1. Mn2Ge in P-62m: DFT-PBEsol calculated E_gap 0.00 eV
2. Lu2ZnSi in P4/mmm: DFT-HSE06 calculated E_gap 0.00 eV